[PBE] VNiAs (Pnma): shear modulus = 64 GPa, Young's modulus = 171 GPa